DFT results

We ran GGA-PBE on In2GaSb3 in P3m1 and found that its ΔEf is -0.13 eV atom⁻¹. When Ba2CuO3 in Immm is calculated with PBE+D3(BJ), the electronic DOS in a window of about ±0.2 eV centered on the Fermi energy is 0.117 states/eV per atom. When the CrB-type vanadium monoboride (001) surface (d_slab = 10.4 Å) is calculated with GGA-PBEsol, the work function is 4.04 eV. We ran DFT-LDA on neutral Ga on the P site (Ga_P) (next to 4 Al) in ordered Ga0.2Al0.8P in Imm2 (30-atom host supercell, chemical potentials taken from the elemental phases) (remark: doubtful: it includes the strain energy of another functional's geometry) and found that its defect formation energy is 3.72 eV. We ran rev-vdW-DF2 on the (100) facet of niobium monoarsenide (NbAs) in I41md (d_slab = 3.4 Å) and found that its work function is 5.01 eV. We ran r²SCAN on Mg2PbP2 in P-4m2 and found that its volume is 22.0 Å^3/atom. We ran DFT-LDA on neutral Fe on the Pd site (Fe_Pd) in L12 Pd3Fe (in the palladium-rich limit, using a cell of 32 atoms) (remark: doubtful: it includes the strain energy of another functional's geometry) and found that its defect formation energy is 0.46 eV. We ran GGA-PBEsol on substitutional Bi on the Ge site (Bi_Ge) (site 1 of 2) in ordered TiGe0.5Si1.5 in P2 (1 of 6 replaced) and found that its electronic DOS in a window of about ±0.4 eV centered on the Fermi energy is 0.346 states/eV per atom.